First-principles data

Task: estimate the rev-vdW-DF2 result for CH<sub>3</sub>C(O)<sub>2</sub>CHC(CH)O adsorbed on the Rh(100) surface (remark: this method missed its lab check).
Answer: formation energy (against CH4(g), H2O(g) and H2(g)) 5.32 eV

Task: estimate the ωB97X-D3(BJ) result for the transition state of the gas-phase oxidative addition Cu(acac) + Si2H6 → Cu(SiH3)2(acac) (singlet path; acac: acetylacetonate).
Answer: Si-Si distance (breaking bond) 2.43 Å, Si-Si Mayer bond order (breaking bond) 0.70, Cu-Si distance (shorter forming bond) 2.33 Å, Cu-Si Mayer bond order (shorter forming bond) 0.48, Cu-Si distance (longer forming bond) 2.34 Å and Cu-Si Mayer bond order (longer forming bond) 0.47

Q: What does PBE0-D3(BJ)/SMD//B3LYP-D4 with no outer waters give for the aqueous equilibrium [Mn(SO4)(H2O)5] + SO4²⁻ ⇌ [Mn(SO4)2(H2O)4]²⁻ + H2O (ligand, in any protonation state: sulfate) (remark: the same calculation in ωB97M-V/SMD missed its lab check; the method's mean absolute error on like measurements is 10.0 log units)?
A: The log10 of the binding constant at 25 °C is 7.7.

Q: What does r²SCAN+rVV10 give for an O atom (in a molecule with no bond to the surface; bonded to H and S; donating an H bond to O) of intact adsorbed MeSO3H on α-cristobalite SiO<sub>2</sub>(101) slab terminated by 2.4 Me3SiO and 2.4 OH groups per nm² of surface (θ = 0.61 nm⁻²) (remark: one of several forms of this termination)?
A: The bond length O-H is 1.00 Å, the bond length O-S is 1.56 Å, the hydrogen-bond length from H to its acceptor (donated to O) is 1.68 Å and the height above the adsorbate-free surface's top heavy atom is -1.3 Å.

Q: What does LAK on r²SCAN geometries give for an O atom (bonded to 4 Zn; to 1 In and 4 Zn without the defect; 3.51 Å from the defect) at interstitial H (charge -1; as a hydroxyl; nearest metals Zn at 2.3 Å, Zn at 2.4 Å, Ga at 2.6 Å, Zn at 2.6 Å and In at 3.0 Å) in amorphous oxide with a metal composition of In:Ga:Zn = 1:3:6 (remark: such values missed their lab check; a learned potential made the glass; metals trap two of the electrons, and in HSE06 such forms are almost never as stable as charge +1; includes a lasting rearrangement of the glass; the sign means little, as η is near 1)?
A: The quadrupole coupling C_Q of ¹⁷O is -1.22 MHz.

Q: What does r2SCAN give for a Sb–Se defect pair (Sb<sub>Si</sub>–Se<sub>Si</sub>) in diamond cubic Si (ground-state structure at each charge state q)?
A: The transition level above valence band (+1/0) is 0.67 eV, the pressure coefficient of the transition level's height above the valence band (+1/0) is -7 meV/GPa and the pressure coefficient of the transition level's depth below the conduction band (+1/0) is -11 meV/GPa.

Q: What does r²SCAN-D4/SMD//B3LYP-D4 with no outer waters give for the aqueous conversion of [Sn(HPO4)(OH)3(H2O)2]⁻ (octahedral, singlet, ligand bound by 1 phosphoryl O, protonated at phosphoryl O) to [Sn(H2PO4)(OH)4]⁻ (trigonal bipyramidal, singlet, ligand bound by 1 phosphoryl O, protonated at phosphoryl O ×2) (balanced by liquid water; ligand, in any protonation state: phosphate) (remark: not checked against measurements)?
A: The standard Gibbs energy change at 25 °C is 9.2 kJ/mol.

Q: What does r²SCAN-D4/SMD//B3LYP-D4 give for the aqueous cleavage of the V-O bond of VO(OH)2-OVO(OH)2 (a cluster model of V2O5) by HCl (3 further explicit waters, etchant at 1 mol/L, its parts already together, a path on which the metal first binds the new group) (remark: this method missed its lab check; includes the metal's uptake of water; the metal may hold too few waters; forms with a further bridge, which can be much lower, were left out)?
A: The Gibbs energy of the first transition state relative to the separated reactants (V-Cl forms, 25 °C) is 41.7 kJ/mol, the Gibbs energy of the first intermediate relative to the separated reactants (with the bond whole and a new group other than water on the metal, 25 °C) is -4.9 kJ/mol, the Gibbs energy of the second transition state relative to the separated reactants (H transfer, 25 °C) is 37.0 kJ/mol, the Gibbs energy of the second intermediate relative to the separated reactants (with the bond whole and a new group other than water on the metal, 25 °C) is 37.3 kJ/mol and the Gibbs energy of the third transition state relative to the separated reactants (V-O breaks, 25 °C) is 50.9 kJ/mol.

Q: What does HSE06 give for a C–Cd defect pair (C<sub>P</sub>–Cd<sub>In</sub>) in ZB InP (charge -1, spin 1/2, about C3v symmetry, nucleus: P with 3 In at 2.53 to 2.55 Å and 1 Cd at 2.56 Å, 4.3 Å from the atom with the most spin, mean of 3 alike)?
A: The net spin on the atom (in its Voronoi cell) is 0.022 electrons, the net s spin on the atom (in its PAW sphere) is 0.001 electrons and the net p spin on the atom (in its PAW sphere) is 0.013 electrons.

Q: What does r²SCAN on r²SCAN+rVV10 geometries give for a surface O atom (bonded to 5 La; 3.3 Å below the adsorbate-free surface's top heavy atom) beside the adsorbed product of the step O-AlCl2* + H2O → O-AlCl(OH)* + HCl (earlier: AlCl3 monomer binds at O-H and loses Cl as HCl) on hydroxylated hexagonal La2O3(0001), with 10.0 OH per nm² (coverage 0.83 per nm²) (remark: one of several forms of this termination; the surface is metastable, as it has a lower form; the product may have lower forms; a little less sure, as it converged slowly)?
A: The Bader charge of O (with the core hole, counting its charge) is -0.85 e.

Task: estimate the optB88-vdW//rev-vdW-DF2 result for the reaction SiCl* → Cl* + Si* on Si-terminated tetragonal WSi2(112) precovered with 14.5 Si per nm² (1.24 nm² cell) (remark: not checked against measurements; the surface itself rearranges; the layer rearranges into a lower form than its reference; the search may have missed a lower arrangement of the layer).
Answer: reaction energy (each species adsorbed separately) -0.30 eV

Task: estimate the r2SCAN result for an O atom (bonded to 1 In and 2 Zn; to 1 In and 3 Zn without the defect; 3.24 Å from the defect) at an O vacancy (charge 0; the missing O was bonded to 3 In and 1 Zn; nearest metals In at 2.2 Å, In at 2.3 Å, Zn at 2.4 Å, Zn at 3.2 Å and Zn at 3.2 Å) in amorphous In-Ga-Zn oxide (In:Ga:Zn = 2:1:3) (remark: not checked against measurements; a learned potential made the glass; it may ionize in a larger cell; includes a lasting rearrangement of the glass; with the core hole its sign may differ).
Answer: initial-state O 1s binding-energy shift (relative to its element's mean in the defect-free film) -0.39 eV and initial-state O 1s binding-energy shift (relative to the same atom without the defect) -0.25 eV

Q: What does rev-vdW-DF2 on r²SCAN+rVV10 geometries give for the reaction Hf-O + H2 → Hf-H + H-O of one molecule with one Hf-O bond in glassy Hf<sub>2</sub>Si<sub>2</sub>O<sub>5</sub>N<sub>2</sub> (at one 1.96 Å bond picked for a low transition state, with the attacked Hf bonded to 4 O and 2 N, and the leaving O to 1 Si and 1 Hf at an angle of 131° to the bond) (remark: barely checked against measurements; a learned potential made the glass; probably about 0.2 eV too low, to judge by coupled cluster on molecules; the search is unsure in glasses with a metal; the attacked bond doesn't fully break)?
A: The transition-state energy (relative to the free gas and the empty glass) is 1.08 eV and the activation barrier (from the molecule's lowest state beside the bond) is 0.73 eV.

Task: estimate the transition-state theory with Eckart tunneling on PBE0-D3(BJ)//ωB97X-D3(BJ) result for Al(CH<sub>3</sub>)<sub>2</sub>Cl + SiH<sub>2</sub>I<sub>2</sub> → Al(CH<sub>3</sub>)<sub>2</sub>I + SiH<sub>2</sub>ClI (gas-phase ligand exchange) (remark: not checked against measurements).
Answer: log10 of the rate constant in cm³ molecule⁻¹ s⁻¹ (100 °C, high-pressure limit) -20.3, log10 of the rate constant in cm³ molecule⁻¹ s⁻¹ (200 °C, high-pressure limit) -19.3, log10 of the rate constant in cm³ molecule⁻¹ s⁻¹ (300 °C, high-pressure limit) -18.5 and log10 of the rate constant in cm³ molecule⁻¹ s⁻¹ (400 °C, high-pressure limit) -18.0

Q: What does PBEsol give for Cl diffusion along the Σ3(112)[1-10] symmetric tilt GB in fcc Cu (remark: the same calculation in r2SCAN missed its lab check; may depend on the cell's width)?
A: The activation energy including any defect formation (along [1-10]) is 1.03 eV, the activation energy in the easiest direction minus the bulk's is -0.57 eV and the activation energy in the easiest direction minus the bulk's, plus the segregation energy is -1.07 eV.

Task: estimate the r2SCAN result for interstitial Ge in amorphous TaC (relaxation started from the biggest holes in the network, averaged over sites) (remark: a learned potential made the glass).
Answer: Bader charge of Ge (at the easiest hop's saddle) 0.21 e, Bader volume of Ge (at the easiest hop's saddle) 15.3 Å³, magnetic moment of Ge (at the easiest hop's saddle) 0 μB and distance from Ge to its nearest atom (at the easiest hop's saddle) 2.04 Å

Task: estimate the ωB97M-V/SMD//B3LYP-D4 with no outer waters result for the aqueous conversion of [Pd(C3H3O4)(H2O)3]⁺ (square planar, singlet, ligand bound by 1 carboxyl O, protonated at carboxyl O) to [Pd(C3H3O4)(H2O)2]⁺ (square planar, singlet, ligand bound by 2 carboxyl O, protonated at carboxyl O) (balanced by liquid water; ligand, in any protonation state: malonate) (remark: not checked against measurements).
Answer: standard Gibbs energy change at 25 °C 6.2 kJ/mol

Q: What does r²SCAN+rVV10//rev-vdW-DF2 give for the reaction Zr(CH3)CpCl2* → ZrCpCl2* + CH3* on Al-terminated D023-ZrAl3(110) (remark: the same calculation in rev-vdW-DF2 missed its lab check)?
A: The activation barrier from the adsorbed reactant is 0.07 eV.

Task: estimate the rev-vdW-DF2//r²SCAN+rVV10 result for the etch step (*N)SiF3 + H(g) → *N• + SiHF3(g) (H• breaking the last Si-N back bond, from the Si side; once the site has reacted with 2 HF) on β-Si<sub>3</sub>N<sub>4</sub>(0001) with a mixed termination of 6.0 NH<sub>2</sub> nm⁻² and 6.0 NH nm⁻² (simulation box with 1.50 nm² in-plane area) (remark: not checked against measurements).
Answer: adsorption energy before reaction (negative if bound) -0.15 eV, reaction energy (from the separated reactants to the separated products) 0.43 eV, reaction energy (from the separated reactants to the adsorbed products, before desorption) 0.12 eV and desorption energy of the gaseous product 0.31 eV

Task: estimate the HSE06 on r²SCAN geometries result for diffusion of interstitial Mo in tetragonal tantalum nitride Ta<sub>4</sub>N<sub>5</sub> (space group I4/m) (remark: not checked against measurements; a hybrid on so coarse a k-mesh is unreliable in a metal).
Answer: migration barrier (in all three dimensions) 5.06 eV

Q: What does LDA give for yttrium-doped HfO<sub>2</sub> in the polar Pca2_1 phase, Y on 6.25% of cation sites with compensating V_O on 1.56% of O sites ((111) thin film, in-plane biaxial strain -2%, one Hf<sub>30</sub>Y<sub>2</sub>O<sub>63</sub> quasirandom supercell, homogeneous ferroelectric switching along the polar/spacer layer-exchange path) (remark: not checked against measurements)?
A: The switching barrier is 54.3 meV per formula unit, the energy of the reversed state relative to the start, with the dopants left in place is 19.8 meV per formula unit and the spontaneous polarization (half the charge switched along c) is 55.6 μC/cm².

Task: estimate the HSE06 result for La/P co-substituted HfO<sub>2</sub> (monoclinic, P21/c) with cation fractions of 6.25% and 6.25%, respectively (stress-free, Hf<sub>28</sub>La<sub>2</sub>P<sub>2</sub>O<sub>64</sub> SQS supercell, one configuration).
Answer: mean static permittivity (at fixed strain) 17.6, lowest principal static permittivity (at fixed strain) 15.3, middle principal static permittivity (at fixed strain) 17.6 and highest principal static permittivity (at fixed strain) 20.0

Task: estimate the rev-vdW-DF2 result for a cluster of 4 tungsten atoms on hydroxylated monoclinic HfO<sub>2</sub>(-111) with 2.3 terminal OH per nm² and 2.3 bridging OH per nm² (unreacted on the surface) (remark: the same calculation in r2SCAN+rVV10 missed its lab check; rests on an intact structure that is metastable against reacting with the surface).
Answer: energy of the heaped or upright form less the flat-lying form 0.03 eV

Q: What does PBEsol on rescaled r²SCAN geometries give for a freestanding 1.87 nm (01-11) film of trigonal tantalum nitride Ta<sub>2</sub>N (space group P-3m1) (24-atomic-layer slab, both surfaces Ta-terminated, unrelaxed spacing of 0.18 Å to the subsurface N layer, T = 300 K, transport along [11-2-3]) (remark: not checked against measurements)?
A: The ballistic conductance per width is 14.0 G₀/nm, the ballistic conductance per cross-sectional area is 0.582 ×10¹⁵ S/m², the ratio to the bulk's ballistic conductance per area is 0.683 and the ratio to the bulk's conductivity (at the same constant relaxation time) is 0.379.